PBEsol, quasi-harmonic to first order predicts that CsWSbO6 (space group Ima2) has a mean linear thermal expansion at 300 K by PBEsol of 4.7 10⁻⁶/K, a mean linear thermal expansion from 300 to 1000 K by PBEsol of 5.8 10⁻⁶/K and a mean Grüneisen parameter at 300 K by PBEsol of 0.76. PBEsol, quasi-harmonic to first order gives GdCrB4 (space group Cmmm) a mean linear thermal expansion at 300 K by PBEsol of 5.4 10⁻⁶/K, a mean linear thermal expansion from 300 to 1000 K by PBEsol of 7.2 10⁻⁶/K, a mean Grüneisen parameter at 300 K by PBEsol of 1.25 and a thermal pressure coefficient at 300 K by PBEsol of 3.43 MPa/K. PBEsol, quasi-harmonic to first order predicts that Mg2NCl (space group R-3m, No. 166) has a mean linear thermal expansion at 300 K by PBEsol of 17.2 10⁻⁶/K, a mean linear thermal expansion from 300 to 1000 K by PBEsol of 18.9 10⁻⁶/K, a mean Grüneisen parameter at 300 K by PBEsol of 1.72 and a thermal pressure coefficient at 300 K by PBEsol of 4.20 MPa/K. PBEsol, quasi-harmonic to first order gives U4ZrC3 (space group R-3m, No. 166) a mean linear thermal expansion at 300 K by PBEsol of 5.4 10⁻⁶/K, a mean linear thermal expansion from 300 to 1000 K by PBEsol of 6.2 10⁻⁶/K, a mean Grüneisen parameter at 300 K by PBEsol of 1.54 and a thermal pressure coefficient at 300 K by PBEsol of 3.84 MPa/K. PBEsol, quasi-harmonic to first order gives calcite-type ScBO3 (space group R-3c) a mean linear thermal expansion at 300 K by PBEsol of 5.1 10⁻⁶/K, a mean linear thermal expansion from 300 to 1000 K by PBEsol of 6.6 10⁻⁶/K and a mean Grüneisen parameter at 300 K by PBEsol of 0.94. Measurements on ScBO3 (R-3c) find a linear thermal expansion coefficient of 9.72 10⁻⁶/K (calcite type, along c, 298 K). PBEsol, quasi-harmonic to first order gives Sc3Pt3BeSi2 (space group P-62m) a mean linear thermal expansion at 300 K by PBEsol of 8.9 10⁻⁶/K, a mean linear thermal expansion from 300 to 1000 K by PBEsol of 9.6 10⁻⁶/K and a mean Grüneisen parameter at 300 K by PBEsol of 1.71. PBEsol, quasi-harmonic to first order gives Be2TcN3 (space group P63/mmc, No. 194) a mean linear thermal expansion at 300 K by PBEsol of 4.4 10⁻⁶/K, a mean linear thermal expansion from 300 to 1000 K by PBEsol of 6.7 10⁻⁶/K, a mean Grüneisen parameter at 300 K by PBEsol of 1.18, a thermal pressure coefficient at 300 K by PBEsol of 3.39 MPa/K, a thermal expansion along a at 300 K by PBEsol of 4.8 10⁻⁶/K and a thermal expansion along b at 300 K by PBEsol of 4.8 10⁻⁶/K. PBEsol, quasi-harmonic to first order gives U2MoB6 (space group Pbam, No. 55) a mean linear thermal expansion at 300 K by PBEsol of 4.8 10⁻⁶/K, a mean linear thermal expansion from 300 to 1000 K by PBEsol of 6.4 10⁻⁶/K, a mean Grüneisen parameter at 300 K by PBEsol of 1.32 and a thermal pressure coefficient at 300 K by PBEsol of 3.56 MPa/K. PBEsol, quasi-harmonic to first order gives RbKMgF4 (space group I4mm, No. 107) a mean linear thermal expansion at 300 K by PBEsol of 27.2 10⁻⁶/K, a mean Grüneisen parameter at 300 K by PBEsol of 1.44 and a thermal pressure coefficient at 300 K by PBEsol of 3.42 MPa/K. PBEsol, quasi-harmonic to first order gives Co2BeSi (space group Fm-3m, No. 225) a mean linear thermal expansion at 300 K by PBEsol of 8.8 10⁻⁶/K, a mean linear thermal expansion from 300 to 1000 K by PBEsol of 10.3 10⁻⁶/K and a mean Grüneisen parameter at 300 K by PBEsol of 1.73. PBEsol, quasi-harmonic to first order gives Th3NbInSn4 (space group Cmcm) a mean linear thermal expansion at 300 K by PBEsol of 9.4 10⁻⁶/K, a mean linear thermal expansion from 300 to 1000 K by PBEsol of 9.7 10⁻⁶/K and a mean Grüneisen parameter at 300 K by PBEsol of 1.62. PBEsol, quasi-harmonic to first order gives alpha-LiAlO2 a mean linear thermal expansion at 300 K by PBEsol of 13.1 10⁻⁶/K, a mean linear thermal expansion from 300 to 1000 K by PBEsol of 16.1 10⁻⁶/K, a mean Grüneisen parameter at 300 K by PBEsol of 1.49 and a thermal pressure coefficient at 300 K by PBEsol of 5.28 MPa/K. In experiments on LiAlO2 (phase not stated), the linear thermal expansion coefficient is 12.42 10⁻⁶/K (298 to 1273 K).